Computed values

When Cr3Co4Ge2 [P-3m1] is calculated with DFT-HSE06 (remark: doubtful: the cell isn't fully relaxed), the mean density of states in a window of roughly ±0.2 eV centred on E_F is 0.265 states/eV per atom, the spin polarization near the Fermi level is 65.92 % and the largest on-site spin moment is 2.808 μ_B.
When AlBAsSb [Pmm2] is calculated with DFT-r2SCAN, the mean density of states in a window of roughly ±0.2 eV centred on E_F is 0.034 states/eV per atom.
We ran DFT-r2SCAN on ZrRhAuZn [I-4m2] (remark: doubtful: the average over energy may be far from the value at the Fermi level itself, and can even change the other way) and found that its mean density of states in a window of roughly ±0.2 eV centred on E_F is 0.525 states/eV per atom and its average electron speed at the Fermi level is 1.994 10⁵ m/s.
We ran BEEF-vdW on Au2AgSb2Sn [P-4m2] and found that its mean density of states in a window of roughly ±0.2 eV centred on E_F is 0.331 states/eV per atom.
When RbNaIn2Si2 [P4mm] (on the lattice of KNaIn2Si2) is calculated with vdW-DF2, the mean density of states in a window of roughly ±0.2 eV centred on E_F is 0.316 states/eV per atom.
We ran HISS on SrCuGe [P-6m2] and found that its mean density of states in a window of roughly ±0.2 eV centred on E_F is 0.481 states/eV per atom and its average electron speed at the Fermi level is 6.008 10⁵ m/s.
When MoPdNi2Ge2 [P4mm] (-1.5% uniaxial strain along [001]) is calculated with rev-vdW-DF2, the mean density of states in a window of roughly ±0.2 eV centred on E_F is 0.826 states/eV per atom.
We ran rev-vdW-DF2 on AuSn2 [Pnnm] (+4.5% biaxial strain in the (010) plane, other dimensions held) and found that its mean density of states in a window of roughly ±0.2 eV centred on E_F is 0.487 states/eV per atom, its elastic strain energy is 32.87 meV atom⁻¹ and its average in-plane normal stress (+ tensile, − compressive) is 3.819 GPa.
When Pd2Tl3 [P-3m1, #164] (-2.4% biaxial strain in the (10-10) plane) is calculated with DFT-r2SCAN, the mean density of states in a window of roughly ±0.2 eV centred on E_F is 0.279 states/eV per atom, the elastic strain energy is 8.423 meV atom⁻¹ and the average in-plane normal stress (+ tensile, − compressive) is -2.500 GPa.
We ran LDA+SOC on Pt5Au [P4/mmm] and found that its mean density of states in a window of roughly ±0.2 eV centred on E_F is 1.328 states/eV per atom.
We ran rVV10 on Pt3TeSSe4 [P3m1, #156] (+2% biaxial strain in the (0001) plane) and found that its mean density of states in a window of roughly ±0.2 eV centred on E_F is 0.354 states/eV per atom, its elastic strain energy is 8.108 meV atom⁻¹ and its average in-plane normal stress (+ tensile, − compressive) is 2.874 GPa.
We ran r²SCAN+rVV10 on La2Cu [I4/mcm, #140] and found that its mean density of states in a window of roughly ±0.2 eV centred on E_F is 1.134 states/eV per atom.